1. (101)-oriented alpha-cristobalite SiO$_2$ with 4.9 Q3 Si-OH surface sites per nm², band of the Si-O stretch of OH bonded to Si (mixed with the motion of the slab's own bonds; the higher in wavenumber of 2 such; 2 modes per cell) at the reacting site after the step O-H* + HfCl4 → O-HfCl3* + HCl, in-plane cell area of 1.6 nm²: GGA-PBEsol (remark: not checked against measurements; the product may have lower forms) out-of-plane IR intensity per cell 4.5 km/mol
2. H-covered Si(001)-2×1, band of the wag of BH2 bonded to Ge and Si (one mode per cell) at the reacting site after the step BH3(g) + H* → BH2* + H2(g) (at a surface Ge atom next to Si), 2.4 nm² cell: GGA-PBEsol (remark: not checked against measurements; the product may have lower forms) out-of-plane IR intensity per cell 0.9 km/mol
3. OH-terminated amorphous InGaZnO$_4$ (6.9 OH nm⁻²), band of the skeletal bend at Ga bonded to five O (mixed with the bend of OH bonded to Ga and In; Ga-O stretch of O bonded to two Ga and Zn; one mode per cell) at the reacting site after the step O-GaMe2* + H2O → O-GaMe(OH)* + CH4 (earlier: GaMe3 binds at O-H and loses Me as CH4), in-plane cell area of 1.2 nm²: rev-vdW-DF2 (remark: not checked against measurements; one small patch, and a learned potential made the glass; the product may have lower forms) out-of-plane IR intensity per cell 36 km/mol
4. amorphous HfO2 with 6.7 OH per nm², band of the bend of OH bonded to two Hf (the 4th highest in wavenumber of 5 such; one mode per cell) at the reacting site after the step O-H* + O-HfCl3* → (O)2HfCl2* + HCl (earlier: HfCl4 binds at O-H and loses Cl as HCl), 1.2 nm² cell: rev-vdW-DF2 (remark: not checked against measurements; one small patch, and a learned potential made the glass; the product may have lower forms) out-of-plane IR intensity per cell 8.5 km/mol
5. β-Si$_3$N$_4$(0001) surface terminated with 6.0 NH$_2$ and 6.0 NH per nm², band of the symmetric N-H stretch of hydrogen-bonded NH2 bonded to Hf and Si (one mode per cell) at the reacting site after the step N-H* + HfI4 → N-HfI3* + HI, in-plane cell area of 1.5 nm²: rev-vdW-DF2 (remark: not checked against measurements; the product may have lower forms) out-of-plane IR intensity per cell 0.1 km/mol